## (010) facet of beta-phase Ga2O3 hydroxylated to 5.8 terminal and 5.8 bridging OH sites per nm², band of the O-H stretch of hydrogen-bonded OH bonded to two Ga (the 3rd highest in wavenumber of 4 such; 2 modes per cell), 1.4 nm² surface cell
r²SCAN+rVV10 results
remark: noisy force constants
interatomic force constant along the bond axis, from the Cartesian Hessian: 37.0 eV/Å²